Calculated properties

PBEsol predicts that the (010) surface of GaAl3P2Sb2 (Cm) (8.2 Å film) has a valence band maximum below the vacuum level of 5.21 eV.
HISS predicts that a (110)-oriented LaCN<sub>2</sub>F surface (P2<sub>1</sub>/m) (film 9.4 angstroms in thickness) has a valence band maximum below the vacuum level of 6.45 eV.
PBEsol gives a (110)-oriented slab of MgScGa (~9 Å thick, outermost Sc replaced by Lu) a valence band maximum below the vacuum level of 3.51 eV.
r²SCAN+D3(BJ) gives a nanosheet of CdHgAsBr (Pmma) (1-layer) a valence band maximum below the vacuum level of 5.79 eV.
r2SCAN gives a (11-20)-oriented MgZn<sub>2</sub>N<sub>2</sub> surface (P-3m1) (film 9.9 angstroms in thickness) a valence band maximum below the vacuum level of 4.52 eV.
PBEsol predicts that a sheet of Sb6S4Se2Te3 (remark: doubtful) has a valence band maximum below the vacuum level of 4.99 eV.
r2SCAN predicts that the (11-20) surface of Li4BaBi2 (R-3m) (12.1 Å film) has a valence band maximum below the vacuum level of 3.83 eV.
EV93 gives a (11-20)-oriented Pb<sub>2</sub>CdSTe<sub>2</sub> surface (P-3m1) (film 4.3 angstroms in thickness) a valence band maximum below the vacuum level of 4.59 eV.